Simulation summary

Q: What does DFT-HSE06 give for V_O near the a-Al2O3/a-SiO2 interface (at a depth of 2.6 Å in amorphous Al2O3 from interface 1, 3-fold coordinated by Al) (remark: one site in one model; shallow levels aren't counted; a nearby site is lower; a lower state of another sort isn't counted; a lower structure may be missing)?
A: The equilibrium trap charge state with EF at Ev of a-Al2O3 is 2 e and the charge state of lowest formation energy at the conduction band minimum of amorphous Al2O3 is 0.00 e.